Computed values

TiPd2 [I4/mmm]
functional: DFT (PBEsol)
remark: doubtful: it relaxed to a cell whose proportions differ from the given one's by over 8%
volume: 14.9 Å3/atom

TaWSe4 [Pmma], neutral Se-site vacancy (VSe) (next to 2 Ta and 1 W), 24-atom cell, chemical potentials of the pure elements
functional: OFR2
remark: doubtful: it includes the strain energy of another functional's geometry
defect formation enthalpy ΔH_f: 2.77 eV

NaIrS2(10-10) surface [P-3m1], thickness t = 15.7 Å
functional: SCAN
calculated E_g^dir: 0.601 eV

SnMoSe3Te [Pm], sheet, 2-layer stack
functional: DFT-LDA
cleavage energy: 0.33 J/m^2

MgAg2Cu [I-4m2]
functional: OFR2
average DOS within approximately ±0.4 eV of the Fermi level: 0.294 states/eV per atom

Mg2ScPd(110) surface [F-43m], thickness t = 9.4 Å
functional: r2SCAN meta-GGA
average DOS within approximately ±0.2 eV of the Fermi level: 0.761 states/eV per atom

ScIn2Al3N6 [Cm]
functional: AM05
calculated largest spacing between adjacent energy levels near the Fermi level: 1.743 eV
calculated energy gap between occupied and unoccupied states: 1.743 eV

InSnI3 [R-3], neutral Sn-site vacancy (VSn), 30-atom cell, chemical potentials of the pure elements
functional: DFT (PBEsol)
defect formation enthalpy ΔH_f: 0.86 eV

InGaAl2Sb4 [Amm2], neutral antisite Ga on the Al sublattice (GaAl) (site 2 of 2), 32-atom cell, chemical potentials of the pure elements
functional: HSE06 hybrid DFT
remark: doubtful: it includes the strain energy of another functional's geometry
defect formation enthalpy ΔH_f: 0.09 eV

Sn5As4P [I4/mmm], (100) surface, 6.0 Å film
functional: DFT (PBEsol)
remark: doubtful: the cell's symmetry or starting geometry may have kept it from a lower structure
average DOS within approximately ±0.2 eV of the Fermi level: 0.604 states/eV per atom

LiO [Pnma], (001) surface, 15.4 Å film
functional: HSE06 hybrid DFT
ionization potential (IP): 4.98 eV

Zr4N, (110) film, approx. thickness 11 Å, Ti instead of the outermost Zr
functional: DFT (PBEsol)
calculated band-gap energy: 0.00 eV

Pd2NiAu(10-10) surface [R-3m], thickness t = 7.9 Å
functional: DFT (PBEsol)
average DOS within approximately ±0.2 eV of the Fermi level: 1.290 states/eV per atom
electron spin polarization in an energy window around E_F: -63.32 %
maximum atom-resolved spin moment: 0.954 Bohr magnetons

stannite Cu2HgSnSe4 [I-42m], Mo replacing Cu (MoCu), 1/8 substitution
functional: TM
calculated energy gap between occupied and unoccupied states: 0.000 eV

Mg4BiSbP2O12 [Amm2]
functional: HSE06 hybrid DFT
mixing enthalpy with respect to Cmcm Mg2BiPO6 and Cmcm Mg2SbPO6: -1.746 meV atom⁻¹

GaAl2BAs4 [R3m], Si replacing Ga (SiGa), 1/4 substitution
functional: HSE06 hybrid DFT
calculated largest spacing between adjacent energy levels near the Fermi level: 1.086 eV
calculated energy gap between occupied and unoccupied states: 0.000 eV

TiPt2S2Se4 [P-3m1]
functional: r2SCAN+SOC
average DOS within approximately ±0.4 eV of the Fermi level: 0.302 states/eV per atom

Cd2ZnSe3(110) surface [Cmc21], thickness t = 8.2 Å
functional: HSE06 hybrid DFT
E_surf: 0.27 J/m^2

V8Au(101) surface [I4/mmm], thickness t = 5.8 Å
functional: DFT (PBEsol)
calculated band-gap energy: 0.00 eV

TiHfCN [P4/mmm]
functional: PET-OMAD-S (machine-learned potential)
volume: 10.7 Å3/atom

Y2Ni2Ga [Immm], (010) surface, 7.9 Å film
functional: DFT (PBEsol)
WF: 3.89 eV

Ta11Nb(010) surface [Cmmm], thickness t = 13.9 Å
functional: r2SCAN+SOC
remark: doubtful: it includes the strain energy of another functional's geometry
E_surf: 2.62 J/m^2

Sr2CuSi [R3m], neutral Sr-site vacancy (VSr) (site 2 of 2), 28-atom cell, chemical potentials of the pure elements
functional: optB88-vdW
remark: doubtful: it includes the strain energy of another functional's geometry
defect formation enthalpy ΔH_f: 2.53 eV

Ca3Mg8La [R3m], Cu replacing Mg (CuMg) (site 1 of 4), 1/32 substitution
functional: DFT (PBEsol)
length of lattice vector a: 6.136 angstrom
unit cell dimension c: 29.99 angstrom
average bond length at the dopant site (6 nearest neighbors): 2.930 angstrom
relative variation of the volume per atom: -1.430 %